Simulation summary

DFT-r2SCAN gives EuPS3 in P2_1/c a lattice vibrational free energy at 50 K of 44 meV atom⁻¹, a lattice vibrational free energy at 100 K of 40 meV atom⁻¹, a lattice vibrational free energy at 200 K of 23 meV atom⁻¹, a lattice vibrational free energy at 298 K of -4 meV atom⁻¹, a lattice vibrational free energy at 600 K of -126 meV atom⁻¹ and a lattice vibrational free energy at 1000 K of -346 meV atom⁻¹.
DFT-r2SCAN predicts that the sodium neodymium osmium oxide NaNd2OsO6 in P2_1/c has a lattice vibrational free energy at 50 K of 60 meV atom⁻¹, a lattice vibrational free energy at 100 K of 58 meV atom⁻¹, a lattice vibrational free energy at 200 K of 47 meV atom⁻¹, a lattice vibrational free energy at 298 K of 28 meV atom⁻¹, a lattice vibrational free energy at 600 K of -66 meV atom⁻¹ and a lattice vibrational free energy at 1000 K of -248 meV atom⁻¹.
DFT-r2SCAN predicts that Bi2PrO4I in P4/mmm has a lattice vibrational free energy at 50 K of 43 meV atom⁻¹, a lattice vibrational free energy at 100 K of 39 meV atom⁻¹, a lattice vibrational free energy at 200 K of 22 meV atom⁻¹, a lattice vibrational free energy at 298 K of -5 meV atom⁻¹, a lattice vibrational free energy at 600 K of -127 meV atom⁻¹ and a lattice vibrational free energy at 1000 K of -346 meV atom⁻¹.
DFT-r2SCAN gives HoVO4 in I41/amd a lattice vibrational free energy at 50 K of 72 meV atom⁻¹, a lattice vibrational free energy at 100 K of 70 meV atom⁻¹, a lattice vibrational free energy at 200 K of 60 meV atom⁻¹, a lattice vibrational free energy at 298 K of 43 meV atom⁻¹, a lattice vibrational free energy at 600 K of -44 meV atom⁻¹ and a lattice vibrational free energy at 1000 K of -214 meV atom⁻¹.